Calculated properties

According to rev-vdW-DF2, Al(CH3CH(CH2)CH3)2(iPr-amd) adsorbed on Al-terminated θ-CuAl2(001) (iPr-amd: N,N'-diisopropylacetamidinate) (remark: this method missed its lab check on binding energies) has a G_ads (harmonic), 10 Pa, 200 °C of 0.36 eV, a G_ads (harmonic), 10 Pa, 300 °C of 0.66 eV and a G_ads (harmonic), 10 Pa, 400 °C of 0.97 eV.

According to PBE0-D3(BJ), the gas-phase reaction Si(NHMe)(NMe2)3 → SiH(NMe2)3 + HN=CH2 has a transition-state imaginary wavenumber (magnitude) of 543 cm-1, an internuclear distance of the partially broken C-H bond in the activated complex of 1.487 angstrom, an internuclear distance of the partially broken Si-N bond in the activated complex of 2.204 angstrom and a r‡(Si···H), forming of 1.630 angstrom.